DFT results

ordered Mg0.25Zn0.75O (Cm, no. 8); PBEsol; shortest distance between two atoms: 1.959 Å